DFT results

W54N36O10 as a non-crystalline solid, melt-quench model; GGA-PBEsol (remark: a learned potential made the glass); typical O–O NN distance 2.83 Å; O-to-closest-N separation (typ.) 2.57 Å; O-to-closest-W separation (typ.) 1.98 Å; typical N–N NN distance 2.65 Å; N-to-closest-W separation (typ.) 1.99 Å; typical W–W NN distance 2.67 Å